diffusion of the pair of substitutional Cl and a vacancy on Si sites along the (101) twin boundary in C54 TiSi2, with a the shortest axis and c the longest by GGA-PBEsol (remark: not checked against measurements) => energy of the defect at the boundary minus that of the same defect in bulk TiSi2 -1.34 eV